DFT results

Se (R3̄m, no. 166), at 1.5 GPa; rev-vdW-DF2 (remark: doubtful: the result may have an error that comes from the set-up or the analysis); R at 589 nm 54.11 %; 589 nm refractive index 2.652; imaginary part of the refractive index at 589 nm 3.127 [experiment: Se (amorphous) at ambient pressure: refractive index 2.92 (at 589 nm, 298 K)]
GaInSbAs (Pmm2, no. 25); PBEsol; R at 589 nm 40.30 %; 589 nm refractive index 3.836; imaginary part of the refractive index at 589 nm 1.521; 193 nm refractive index 0.809; imaginary part of the refractive index at 193 nm 2.218
ordered W₀.₇₅Mo₀.₂₅O₃ (I4mm, no. 107), +2.4% uniaxial strain along [100]; r2SCAN (remark: doubtful: two programs disagree under PBEsol); R at 589 nm 25.36 %; 589 nm refractive index 2.928; imaginary part of the refractive index at 589 nm 0.511
CuAl₃ (P6₃/mmc, no. 194); r2SCAN; R at 589 nm 86.34 %; 589 nm refractive index 1.436; imaginary part of the refractive index at 589 nm 6.008; 193 nm refractive index 0.581; imaginary part of the refractive index at 193 nm 2.144
Nb₆Cr₂Sn (Imm2, no. 44), -3% biaxial strain in the (001) plane; PBEsol; R at 589 nm 62.73 %; 589 nm refractive index 3.368; imaginary part of the refractive index at 589 nm 4.131; 193 nm refractive index 1.136; imaginary part of the refractive index at 193 nm 2.731
Hf₂Ta₆SiGe₃ (C2, no. 5); OFR2; R at 589 nm 51.29 %; 589 nm refractive index 3.755; imaginary part of the refractive index at 589 nm 2.868; 193 nm refractive index 2.684; imaginary part of the refractive index at 193 nm 2.377
TaPt (Pm3̄m, no. 221); OFR2; R at 589 nm 81.38 %; 589 nm refractive index 0.668; imaginary part of the refractive index at 589 nm 3.401; 193 nm refractive index 1.901; imaginary part of the refractive index at 193 nm 2.874
Zr₆GaSi (P6̄m2, no. 187); r2SCAN; R at 589 nm 56.08 %; 589 nm refractive index 3.399; imaginary part of the refractive index at 589 nm 3.406; 193 nm refractive index 1.669; imaginary part of the refractive index at 193 nm 2.577
NiSi (Pmmn, no. 59), +1.12% shear strain between [001] and [010]; PBEsol; R at 589 nm 53.19 %; 589 nm refractive index 3.440; imaginary part of the refractive index at 589 nm 3.111; 193 nm refractive index 1.759; imaginary part of the refractive index at 193 nm 2.743 [experiment: NiSi (Pnma): refractive index 1.167 (at 213.8 nm, polycrystalline film)]
Hf₄N₂AsS (P6̄m2, no. 187); MS-PBEl; R at 589 nm 55.99 %; 589 nm refractive index 3.293; imaginary part of the refractive index at 589 nm 3.392; 193 nm refractive index 2.006; imaginary part of the refractive index at 193 nm 1.579
Mo2Cu3 (P4/nmm); PBEsol (remark: doubtful); R at 589 nm 58.07 %; 589 nm refractive index 3.108; imaginary part of the refractive index at 589 nm 3.575; imaginary part of the refractive index at 193 nm 2.349
KO₂I (C2/c, no. 15); MGGAC; R at 589 nm 10.99 %; 589 nm refractive index 1.992; imaginary part of the refractive index at 589 nm 0.019; 193 nm refractive index 1.711; imaginary part of the refractive index at 193 nm 0.314
Hf6PtAl2 (P-62m); MVS; R at 589 nm 47.98 %; 589 nm refractive index 3.570; imaginary part of the refractive index at 589 nm 2.563; 193 nm refractive index 1.656; imaginary part of the refractive index at 193 nm 1.948
CrRh₂Pb (I4/mmm, no. 139), -1% biaxial strain in the (001) plane; r2SCAN; R at 589 nm 63.85 %; 589 nm refractive index 3.877; imaginary part of the refractive index at 589 nm 4.372; 193 nm refractive index 1.535; imaginary part of the refractive index at 193 nm 1.934
V₄Mo₃Ir (P4/mmm, no. 123); OFR2; R at 589 nm 63.59 %; 589 nm refractive index 3.462; imaginary part of the refractive index at 589 nm 4.258; 193 nm refractive index 0.841; imaginary part of the refractive index at 193 nm 2.788
Sn₄PbCdSe₆ (C2/m, no. 12); PBEsol; R at 589 nm 59.89 %; 589 nm refractive index 4.670; imaginary part of the refractive index at 589 nm 3.797; 193 nm refractive index 1.226; imaginary part of the refractive index at 193 nm 1.595
Ru₂AgCu₅ (P3m1, no. 156), +3% uniaxial strain along [0001]; PBEsol; R at 589 nm 68.38 %; 589 nm refractive index 2.465; imaginary part of the refractive index at 589 nm 4.379; 193 nm refractive index 0.995; imaginary part of the refractive index at 193 nm 1.792
Mg3IrO6 (R-3); r2SCAN (remark: doubtful: two programs disagree under PBEsol); R at 589 nm 31.47 %; imaginary part of the refractive index at 589 nm 1.615; imaginary part of the refractive index at 193 nm 1.222
MgGa₂Te₄ (I422, no. 97), at 6 GPa; PBEsol; R at 589 nm 49.34 %; 589 nm refractive index 4.840; imaginary part of the refractive index at 589 nm 2.029; 193 nm refractive index 1.185; imaginary part of the refractive index at 193 nm 2.443
AuZn₅ (F4̄3m, no. 216); LDA; R at 589 nm 78.16 %; 589 nm refractive index 2.701; 193 nm refractive index 0.635; imaginary part of the refractive index at 193 nm 1.808
B19 TiPt (Pmma), +3% uniaxial strain along [010]; SG4; R at 589 nm 49.21 %; 589 nm refractive index 3.362; imaginary part of the refractive index at 589 nm 2.729; 193 nm refractive index 1.454; imaginary part of the refractive index at 193 nm 2.500
Sr₂Ni₂GeSi (P4mm, no. 99); r2SCAN; R at 589 nm 49.53 %; 589 nm refractive index 1.540; imaginary part of the refractive index at 589 nm 2.399; 193 nm refractive index 1.426; imaginary part of the refractive index at 193 nm 1.377
Ta₂WS₂Se₄ (P3m1, no. 156); r²SCAN+D3(BJ); R at 589 nm 28.41 %; 589 nm refractive index 3.214; imaginary part of the refractive index at 589 nm 0.449; 193 nm refractive index 2.223; imaginary part of the refractive index at 193 nm 2.180
GeMg₄O₅ (I4/mmm, no. 139), at 5 GPa; r2SCAN (remark: doubtful); R at 589 nm 15.25 %; imaginary part of the refractive index at 589 nm 0.482